First-principles data

compound	space group	case	method	remark	result
alpha-Bi2Te3	-	arsenic at the tellurium position (As(Te)) (3-fold site), on 1 of 21 sublattice sites	PET-OMAD-S+D3(BJ) (machine-learned potential)	-	substitution energy 0.61 eV
Ti4In9Hg	Pm	close pair	DFT (r2SCAN)	-	shortest distance between the two Hg atoms 3.012 Å
Sc2InS	R3m	(11-20) surface, 5.3 Å film	rev-vdW-DF2	doubtful: it includes the strain energy of another functional's geometry	surface energy 1.20 J/m2
Ba5Sr4	I4/mmm	(100) surface, 21.5 Å film	DFT (PBEsol)	-	density of states within about 0.2 eV of the Fermi level 1.363 states/eV per atom
Ni6Nb5Ti	Immm, no. 71	-	DFT (r2SCAN)	-	formation energy -0.18 eV/atom
Pd3NiSb8	R-3	(0001) surface, 3.7 Å film	DFT (PBEsol)	doubtful	work function 4.29 eV
Rb2AuCl	R-3m	(10-10) surface, 5.4 Å film	hybrid DFT (HSE06)	-	surface energy 0.17 J/m2
PdNiGa2V12	Fm-3, no. 202	-	DFT (r2SCAN)	-	density of states within about 0.4 eV of the Fermi level 1.102 states/eV per atom; spin polarisation near the Fermi level 14.41 %; largest spin moment on one atom 0.471 μB; energy of mixing from V6GaNi and V6GaPd in the Pm-3 structure -7.766 meV/atom
Sn2Mg2Ba	P4/nmm, no. 129	-	hybrid DFT (HSE06)	-	computed band gap 0.00 eV
Zr2VSi2	P4/mbm	(100) surface, 13.3 Å film	DFT (PBEsol)	-	density of states within about 0.2 eV of the Fermi level 0.736 states/eV per atom; spin polarisation near the Fermi level -6.34 %; largest spin moment on one atom 1.411 μB
Cu9ZnGa2	P4/mmm	neutral Zn-on-Ga antisite, 48-atom cell	DFT (PBEsol)	-	density of states within about 0.4 eV of the Fermi level 0.293 states/eV per atom
Si4CGe3	Pmm2, no. 25	phosphorus at the silicon position (P(Si)) (site 8 of 8), dopant: P, 6.25%	hybrid DFT (HSE06)	-	density of states within about 0.4 eV of the Fermi level 0.093 states/eV per atom